Computed values

- La4AgIn (P4/mmm, #123), (110) face, d_slab = 5.5 Å: HSE06 hybrid DFT computed energy gap 0.00 eV
- Rb2Pt3Se4 (Fmmm): r2SCAN meta-GGA cell length a 6.598 Å, cell length b 11.36 Å, unit-cell parameter c 13.39 Å
- Cs2AuBr7 (I4/mmm, #139), neutral V_Br defect (next to 1 Br), 30-atom supercell, elemental reference states: PET-OMat-S (machine-learned potential) energy of formation 1.28 eV
- KAuBr3, (100)-cut slab, ca. 11 Å thick, in the ordered crystal's own setting, outermost Br sites occupied by Cl: HSE06 hybrid DFT electron affinity 5.05 eV
- Yb2O2S (P-3m1, #164), neutral V_O defect, calculated in a cell of 30 atoms: DFT (PBEsol) DOS near EF (about ±0.4 eV) 4.724 states/eV per atom
- Ba2SnBi2 (P4/mbm), (100) surface, 21.0 Å film: DFT-LDA (remark: doubtful: it includes the strain energy of another functional's geometry) surface energy 0.53 J/m²
- Ru3Ir8 (C2/m): DFT-LDA DOS near EF (about ±0.4 eV) 0.912 states/eV per atom
- SnGe5 (P2_1/m, #11), (010) face, d_slab = 6.2 Å, hydrogen termination: vdW-DF-cx (remark: doubtful: it includes the strain energy of another functional's geometry) surface energy γ relative to the bulk crystal and gas-phase H2 0.374 J/m²
- CoNi (C2/m), (001) surface, 15.1 Å film: r2SCAN meta-GGA (remark: doubtful: it includes the strain energy of another functional's geometry) surface energy 2.42 J/m²
- TlAsTe2 (R3m, #160), (11-20) face, d_slab = 8.3 Å: DFT (PBEsol) surface energy 0.26 J/m²
- MgAl2O4 spinel, Se_O defect, x_Se = 3.12%: HSE06 hybrid DFT computed largest Eg near the Fermi energy 5.312 eV, computed energy gap between occupied and unoccupied states 5.312 eV
- Si2GeSn (Ama2, #40), (100) face, d_slab = 8.0 Å, hydrogen termination: rev-vdW-DF2 IP 4.73 eV
- Ni3Ag3Sn2 (Pmm2, #25), neutral V_Ni defect (site 1 of 2), 32-atom supercell, elemental reference states: DFT-LDA (remark: doubtful: it includes the strain energy of another functional's geometry) energy of formation 0.43 eV
- TaRh6Pt5 (Cmmm, #65): MACE-MPA-0 (machine-learned potential) cell volume per atom 15.0 Å³/atom
- Cs2K2HgSb2 (R-3m, #166), (11-20) face, d_slab = 9.1 Å: HSE06 hybrid DFT IP 3.06 eV
- YAgSn2S4 (P2/m, #10): DD-RSH-CAM computed energy gap 1.07 eV